First-principles data

According to CCSD(T)//ωB97X-D3(BJ), WCl6 + PH3 → W(PH2)Cl5 + HCl (gas-phase protonolysis) (remark: the same calculation in ωB97M-V missed its lab check on activation energies; its basis overbinds saddles with such heavy atoms, so the barrier is probably too low) has an activation enthalpy at 298 K (from separated reactants, singlet path) of 118.0 kJ/mol.

According to LDA, perovskite BaZrO3 with 1 Y for Zr and 1 Ta for Zr in 8 formula units (lowest arrangement found, stress-free, space group P4/m, pseudocubic axes a ≤ b ≤ c, single domain at 0 K and fixed strain) (remark: the same calculation in r2SCAN+rVV10 missed its lab check) has a mean static permittivity of 55.4, a static permittivity along a of 60.9, a static permittivity along b of 60.9 and a static permittivity along c of 44.4.

According to optB88-vdW//rev-vdW-DF2, the reaction 5 MoH2Cp2(g) + 3 SiCl4(g) + 11 H2(g) → Mo5Si3(s) + 5 CpH(g) + 15/2 C2H4(g) + 5 C2H2(g) + 12 HCl(g) (remark: this method missed its lab check, putting depositions too far uphill) has an electronic reaction energy of 17.26 eV, a reaction free energy with each gas at 1 bar (200 °C) of 8.16 eV, a reaction free energy with each gas at 1 bar (300 °C) of 6.11 eV and a reaction free energy with each gas at 1 bar (400 °C) of 4.12 eV.

According to rev-vdW-DF2, MoCl3(ads) → MoCl2(ads) + Cl(ads) on Mo3Si(110) (Si termination, Si precoverage 17.7 nm⁻²) (1.35 nm² cell) (remark: this method missed its lab check on clean surfaces' barriers; the surface itself rearranges; the search may have missed a lower arrangement of the layer; the clean surface's value is doubtful) has an energy of the transition state less that on the clean surface, both relative to the gas of 0.38 eV.

At the rev-vdW-DF2 level, solid Fe(C7H8BO2)(C5H5) (C7H8BO2 has SMILES c1cc[c-](B2OCCO2)c1) (molecular crystal, space group P212121, 4 formula units per primitive cell) (remark: this method missed its lab check on differences between like compounds; melting and decomposition are ignored; this method overstates metal-organics' vapor pressures, on average over tenfold; this functional's sublimation energies depend on the pseudopotentials) shows a log10 of the vapor pressure in Pa (25 °C) of -2.3, a log10 of the vapor pressure in Pa (75 °C) of 0.4, a log10 of the vapor pressure in Pa (125 °C) of 2.4, a log10 of the vapor pressure in Pa (175 °C) of 3.9 and a sublimation temperature at a vapor pressure of 1 Torr of 391 K.

At the rev-vdW-DF2 level, the band of the bend of NH bonded to Hf and Si (one mode per cell) at the reacting site after the step N-Hf(NH2)(NEtMe)2* + NH3 → N-Hf(NH2)2(NEtMe)* + HNEtMe (earlier: Hf(NEtMe)4 binds at N-H and loses NEtMe as HNEtMe, then NH3 replaces the grafted group's NEtMe with NH2, releasing HNEtMe) on (0001)-oriented β-Si3N4 with 6.0 NH2 and 6.0 NH surface species per nm² (1.5 nm² cell) (remark: such values missed their lab check in r2SCAN+rVV10; the product may have lower forms) shows a harmonic wavenumber of 968 cm-1.

According to rev-vdW-DF2, the band of the C-C stretch of CH bonded to two C and Hf (mixed with the bend of CH bonded to two C and Hf; the 2nd highest in wavenumber of 3 such; 5 modes per cell) at the reacting site after the step Si-H* + Hf(MeCp)2Me(OMe) → Si-Hf(MeCp)2(OMe)* + CH4 on H-saturated Si(100)-2×1 (two H per dimer, one on each Si) (1.2 nm² cell) (remark: not checked against measurements; the product may have lower forms) has an infrared intensity (per cell, field normal to the surface) of 1.5 km/mol.

According to r2SCAN, a Ga atom (bonded to 5 O; 3.48 Å from the defect) at an O vacancy (charge +2; the missing O was bonded to 3 Ga; nearest metals Ga at 1.9 Å, Ga at 2.1 Å, Ga at 2.4 Å, Ga at 3.5 Å and Ga at 3.5 Å) in Ga2O3 (amorphous) (remark: such values missed their lab check; a learned potential made the glass) has a quadrupole coupling C_Q of ⁷¹Ga of 15.8 MHz and a field-gradient asymmetry η of 0.33.

According to RPBE, a single manganese adatom on tungsten (110) subjected to 1.5% in-plane biaxial compression (remark: not checked against measurements) has a hopping diffusion barrier in the easiest direction of 0.339 eV.

At the HSE06 on r2SCAN geometries level, an O atom (bonded to 1 In and 3 Zn; 3.81 Å from the defect) at interstitial H (charge +1; as a hydroxyl; nearest metals Zn at 2.4 Å, Zn at 2.4 Å, In at 2.6 Å, Ga at 2.7 Å and In at 2.9 Å) in amorphous In-Ga-Zn oxide (In:Ga:Zn = 5:1:6) (remark: such values missed their lab check; a learned potential made the glass) shows a quadrupole coupling C_Q of ¹⁷O of 1.93 MHz.

According to r2SCAN + Landauer transport, Ta substituting for Ni at the Σ3 (111)[1-10] symmetric tilt grain boundary in CsCl-type NiAl (1.76 solute atoms per nm²) (remark: this method missed its lab check on pure metals' clean boundaries; may not be converged) has a specific resistance added to the clean boundary's of 0.746 fΩ m², a specific resistance of 1.45 fΩ m², a mean electron reflection probability of 60.9 % and a Landauer conductance per area of 0.4216 ×10¹⁵ S/m².

According to r2SCAN+rVV10, a polar Pca2_1 Hf0.5Zr0.5O2(001) slab between the Ta faces of two TaN(111) electrodes shorted together (8 cation planes thick, ordered alloy, rock-salt TaN strained to fit the film, abrupt single-domain model, polarization counted from cubic fluorite, with 1/2 F added for each outermost cation at its top interface, polarized away from the top interface, planes counted from the interface that the polarization points away from) (remark: not checked against measurements; an electrode reconstructed) has a density of states at the Fermi level in cation plane 7 of 0.0075 per eV per cation and a density of states at the Fermi level in cation plane 8 of 0.17 per eV per cation.

At the LAK on r2SCAN geometries level, a Zn atom (neighbours O at 1.98, 1.99 and 2.00 Å; H at 1.61 Å; nearest metal Zn at 2.71 Å; 1.61 Å from the defect) at interstitial H (charge -1; as H on metal; nearest metals Zn at 1.6 Å, In at 1.9 Å, In at 3.1 Å, In at 3.3 Å and Zn at 3.5 Å) in amorphous In-Ga-Zn oxide (In:Ga:Zn = 2:1:3) (remark: such values missed their lab check; a learned potential made the glass; usually not the lowest form at this charge) shows a quadrupole coupling C_Q of ⁶⁷Zn of -12.3 MHz and a field-gradient asymmetry η of 0.63.

At the r2SCAN level, an O atom (bonded to 2 In and 1 Ga; 2.56 Å from the defect) at interstitial H (charge +1; as a hydroxyl; nearest metals In at 2.5 Å, In at 2.5 Å, In at 2.7 Å, Zn at 3.0 Å and In at 3.3 Å) in amorphous In-Ga-Zn oxide (In:Ga:Zn = 2:1:2) (remark: such values missed their lab check; a learned potential made the glass) shows a quadrupole coupling C_Q of ¹⁷O of 5.29 MHz and a field-gradient asymmetry η of 0.23.

At the r2SCAN on r2SCAN+rVV10 geometries level, an F atom (bonded to C; one of 7 alike) of intact adsorbed octafluorocyclobutane on hydroxylated monoclinic ZrO2(-111), with 4.5 bridging OH per nm² (coverage 0.75 per nm²) shows a Bader charge of F (ground state) of -0.65 e, a Bader charge of F (with the core hole, counting its charge) of 0.08 e, an adsorbate's gain of Bader electrons with the core hole (which overstates the charge transfer) of 0.06 and a range of the initial-state F 1s shifts over the like atoms (highest less lowest) of 0.26 eV.

At the r2SCAN level, a freestanding [100]-oriented nanowire, 0.42 nm in diameter, of Nb3Al [Pm-3n] (4 atoms per repeat, as AlNb3) (remark: another spin state competes) shows a density of states at the Fermi level (broadened, with the Fermi level inside its gap) of 0.0012 states/(eV atom).

At the r2SCAN level, the B_Ga–Cu_Ga pair in zinc-blende GaAs (charge -2, Cs symmetry, local vibrational mode: the 3rd highest of 3) shows an isotope shift of the harmonic wavenumber (¹⁰B in place of ¹¹B at the defect's B) of 21.3 cm-1.

At the HSE06 level, an adatom of Ca on free-standing monolayer 2H-WSe2 (remark: such sites, shapes and spins missed their lab check) shows a net spin moment (charge +2) of 0.0 μB, a distance from the Ca atom to its nearest neighbour, Se (charge +2) of 2.78 Å, a height of the Ca atom above the sheet's outer atomic plane (charge +2) of 1.97 Å, a Bader charge of the Ca atom (charge +2) of 1.57 e, a net spin moment (charge +1) of 1 μB and a distance from the Ca atom to its nearest neighbour, Se (charge +1) of 2.95 Å.

According to rev-vdW-DF2, NH2 on an otherwise clean Re(0001) surface (coverage 0.95 per nm², intact) (remark: the same calculation in r2SCAN+rVV10 missed its lab check) has an adsorption energy (negative if bound) of -3.38 eV.

At the PBEsol level, the band of the antisymmetric C-H stretch of CH3 bonded to C (mixed with the antisymmetric C-H stretch of CH2 bonded to C and Zn; 3 modes per cell) at the reacting site after the step O-H* + ZnEt2 → O-ZnEt* + C2H6 on amorphous InGaZnO4 slab bearing 6.9 OH per square nanometer of surface (1.2 nm² cell) (remark: not checked against measurements; one small patch, and a learned potential made the glass; the product may have lower forms) shows an infrared intensity (per cell, field normal to the surface) of 20 km/mol.

At the LAK on r2SCAN geometries level, cubic SrTiO3 (Pm-3m) doped with Nb on 3.7% of the Ti sites (6.2×10²⁰ cm⁻³) (periodic array of neutral dopants, at the undoped r2SCAN lattice, no spin-orbit coupling) (remark: not checked against measurements; forms that distort the whole host were lower) shows a Fermi level above the conduction band edge (undoped host with as many electrons in jellium) of 0.109 eV.

According to PBEsol on HSE06 geometries, B on Al's site next to Ga on Al's site in wurtzite AlN [P63mc] (charge +1, spin 1/2, about C1 symmetry, nucleus: Ga with 4 N at 1.93 to 2.04 Å, part of the defect, 3.74 Å from the atom with the most spin) has a quadrupole coupling eQVzz/h of ⁶⁹Ga of 15.7 MHz and a net spin on the atom (in its Voronoi cell) of 0.000 electrons.

According to r2SCAN+rVV10 with HSE06 band edges, Rh on Ga's site in GaAlSb2 [P-4m2] (an ordered alloy) has a lowest stable charge of -1 e.

At the HSE06-D3(BJ)//r2SCAN+rVV10 level, the reaction Al(tfac)* + F* + Htfac(g) → Al(tfac)2* + HF(g) (tfac = trifluoroacetylacetonate) at a top Al atom (originally bonded to 6 F) on six-coordinate site of α-AlF3(01-12) (1.92 nm² cell) (remark: not checked against measurements; a state may be metastable) shows a reaction energy of the ligand's uptake of 0.31 eV.